Within PBEsol, Sr3NF3 [Pm-3m] is found to have a frequency of the lowest Γ-point optical mode (negative values denote imaginary frequencies) of 82.17 cm^-1 and a birefringence Δn (ne − no) of 0.000.